DFT results

amorphous SiO2 with 4.1 OH per nm², reaction O-H* + Ru(cymene)(chd) → O-Ru(cymene)(chd·H)* (Ru(cymene)(chd) = (1,3-cyclohexadiene)(p-cymene)ruthenium) at a full inhibitor layer of (dimethylamino)trimethylsilane (bound by SiMe3(NMe2) + H* → SiC3H9* + C2H7N; 2.8 per nm²), less one molecule per cell,, 1.45 nm² cell | HSE06-D3(BJ)//r²SCAN+rVV10 (remark: not checked against measurements; one patch of a glass that a learned potential made; the slab has a lower form) | reaction energy (from the separated reactants to the adsorbed products): 0.04 eV
gaseous TiCl3(OSiH3), name: trichloro(siloxo)titanium | r²SCAN-D4//ωB97X-D3(BJ) (remark: not checked against measurements) | vertical ionization energy: 10.62 eV | vertical electron affinity: 1.34 eV | adiabatic electron affinity: 2.04 eV | anion vertical detachment energy: 2.57 eV
clean Ru(0001) surface, reaction Mo(NtBu)2(NMe2)2 → C12H29MoN4* + H* (by C-H scission; Mo(NtBu)2(NMe2)2 = bis(tert-butylimido)bis(dimethylamido)molybdenum), in-plane cell area 1.57 nm², pressure of the gas 10 Pa | transition-state theory on rev-vdW-DF2//r²SCAN+rVV10 (remark: this method missed its lab check on sticking probabilities; with estimated vibrations) | log10 of the net rate per site in s⁻¹, ignoring competing reactions (150 °C): 4.2 | log10 of the net rate per site in s⁻¹, ignoring competing reactions (250 °C): 4.1 | log10 of the net rate per site in s⁻¹, ignoring competing reactions (350 °C): 4.1 | log10 of the net rate per site in s⁻¹, ignoring competing reactions (450 °C): 4.0
gaseous GeCl4(py), name: tetrachloro(pyridine)germanium | PBE0-D3(BJ)//ωB97X-D3(BJ) (remark: not checked against measurements) | vertical ionization energy: 9.78 eV | vertical electron affinity: 0.77 eV | adiabatic electron affinity (the anion is in loosely held pieces): 2.14 eV | anion vertical detachment energy (the anion is in loosely held pieces): 3.87 eV
diamond cubic Si (Fd-3m), S on Si's site next to Sb on Si's site, charge 0, C3v symmetry | PBEsol at r²SCAN's lattice | mean distance from S to 3 Si neighbours (for the defect's S, 64-site cell): 2.323 Å
wurtzite ZnO, Znᵢ–Ag_{Zn} center, charge +1, atom: O with 4 Zn at 1.94 to 2.31 Å and 1 Ag at 2.12 Å, 2.1 Å from the defect | r²SCAN | Bader charge of O (ground state): -1.22 e | change in the Bader charge of O (from the perfect crystal): 0.05 e
amorphous InGaZnO4 of low density (5.24 g/cm³), O atom (neighbours Ga at 1.89 Å (which has 3 O), Zn at 1.97 Å (4 O), In at 2.04 Å (5 O); 3.16 Å from the defect) at an O vacancy (charge +1; the missing O was bonded to 2 Ga and 1 Zn; nearest metals Zn at 1.8 Å, Ga at 1.8 Å, Ga at 2.8 Å, Ga at 3.7 Å and In at 3.9 Å) | LAK on r²SCAN geometries (remark: a learned potential made the glass; this form is never the stable one in HSE06) | net s spin on the atom (in its PAW sphere): 0.005 electrons | net p spin on the atom (in its PAW sphere): 0.059 electrons
vacancy-compensated Fe-doped Pca2₁ ZrO₂, Fe on 6.25% of cation sites and vacancies on 1.56% of O sites, stress-free, single Zr₃₀Fe₂O₆₃ special quasirandom structure, collective polarization reversal through the nonpolar tetragonal intermediate | PBEsol (remark: not checked against measurements) | switching barrier: 34.4 meV per formula unit | energy of the reversed state relative to the start, with the dopants left in place: 23.6 meV per formula unit | spontaneous polarization (half the charge switched along c): 48.5 μC/cm²